Computed values

- monoclinic YPt2Zn2 [P2_1/m]: r²SCAN average Bader charge of Y 1.83 e, average Bader charge of Pt -1.26 e, average Bader charge of Zn 0.34 e
- monoclinic AgAsOS [P2_1]: r²SCAN average Bader charge of Ag 0.42 e, average Bader charge of As 1.50 e, average Bader charge of O -1.22 e, average Bader charge of S -0.70 e
- tetragonal CuCdCr4O8 [I-4m2]: r²SCAN+U average Bader charge of Cu 1.16 e, average Bader charge of Cd 1.31 e, average Bader charge of Cr 1.86 e, average Bader charge of O -1.24 e
- Ti8S3 [C2/m]: r²SCAN average Bader charge of Ti 0.64 e, average Bader charge of S -1.71 e
- monoclinic Y4GeAsTe2 [P2/m]: r²SCAN+rVV10 average Bader charge of Y 1.74 e, average Bader charge of Ge -2.15 e, average Bader charge of As -1.95 e, average Bader charge of Te -1.43 e
- BaCaCo2Fe2O7 [P1]: r²SCAN+U average Bader charge of Ba 1.60 e, average Bader charge of Ca 1.60 e, average Bader charge of Co 1.27 e, average Bader charge of Fe 1.76 e, average Bader charge of O -1.32 e
- triclinic In2(SO4)3·5H2O [P-1]: r²SCAN+rVV10 average Bader charge of In 2.15 e, average Bader charge of H 0.66 e, average Bader charge of S 4.10 e, average Bader charge of O -1.37 e
- YZnGa3 [C2]: r²SCAN average Bader charge of Y 1.64 e, average Bader charge of Zn -0.17 e, average Bader charge of Ga -0.49 e